Simulation summary

r²SCAN run on AgSr2Ge (Fm-3m) finished: enthalpy of formation = -0.45 eV per atom
r²SCAN run on RhErGe (Pnma) finished: enthalpy of formation = -1.08 eV per atom
r²SCAN run on Rh2K2GeO6 (C2/m) finished: enthalpy of formation = -1.49 eV per atom
r²SCAN run on Co2Fe (P-3m1) finished: enthalpy of formation = -0.12 eV per atom
r²SCAN run on Mo2W2Nb3 (P-1) finished: enthalpy of formation = -0.06 eV per atom
r²SCAN run on Zn3La4Si (P4/mmm) finished: enthalpy of formation = -0.39 eV per atom
r²SCAN run on PtRuTa2 (I4/mmm) finished: enthalpy of formation = -0.52 eV per atom
r²SCAN run on InRhMg2 (P4/mmm) finished: enthalpy of formation = -0.38 eV per atom
r²SCAN run on Al2Ga3 (Fdd2) finished: enthalpy of formation = 0.12 eV per atom
r²SCAN run on PdAu4In (C2/m) finished: enthalpy of formation = -0.19 eV per atom
r²SCAN run on Ca3Pd2In3 (P-62m) finished: enthalpy of formation = -0.64 eV per atom
r²SCAN run on Gd-123 (GdBCO) finished: enthalpy of formation = -2.03 eV per atom
r²SCAN run on ZnCaOSe (Pnma) finished: enthalpy of formation = -2.00 eV per atom
r²SCAN run on CdBiAgF6 (P-6) finished: enthalpy of formation = -2.26 eV per atom
r²SCAN run on Ga5RhLa2 (Cmcm) finished: enthalpy of formation = -0.70 eV per atom
r2SCAN+U run on MoFr3F6 (Fm-3m) finished: enthalpy of formation = -2.92 eV per atom
r²SCAN run on Bi2ZnTi5 (I4/mcm) finished: enthalpy of formation = -0.24 eV per atom
r2SCAN+rVV10 run on C5H9N2O4P (P21) finished: enthalpy of formation = -0.70 eV per atom
r2SCAN+rVV10 run on Cd2Fr3Cl7 (I4/mmm) finished: enthalpy of formation = -1.92 eV per atom
r²SCAN run on SnZn3Sc2 (Fmmm) finished: enthalpy of formation = -0.46 eV per atom
r²SCAN run on PdY2Si3 (P6/mmm) finished: enthalpy of formation = -0.96 eV per atom
r²SCAN run on Sr2Au4GaSn3 (P-4m2) finished: enthalpy of formation = -0.59 eV per atom
r2SCAN+rVV10 run on SnCuH2F8 (P-1) finished: enthalpy of formation = -2.10 eV per atom
r2SCAN+U run on V3O5F (P2/m) finished: enthalpy of formation = -2.61 eV per atom
r²SCAN run on RbNb3O12Te2 (Pbcm) finished: enthalpy of formation = -2.28 eV per atom
r2SCAN+U run on K2NiF4-type MnSr2O4 finished: enthalpy of formation = -2.74 eV per atom
r²SCAN run on AlSc2 (P63/mmc) finished: enthalpy of formation = -0.38 eV per atom
r²SCAN run on RhGa5 (Cmcm) finished: enthalpy of formation = -0.28 eV per atom
r2SCAN+U+rVV10 run on Cu2Rb3Cl7 (Ccce) finished: enthalpy of formation = -1.53 eV per atom
r²SCAN run on IrNiSrAs2 (I-4m2) finished: enthalpy of formation = -0.66 eV per atom
r²SCAN run on TiFeCo2Ir2Ga2 (P-4m2) finished: enthalpy of formation = -0.54 eV per atom
r²SCAN run on Os2PrSi2 (I4/mmm) finished: enthalpy of formation = -0.74 eV per atom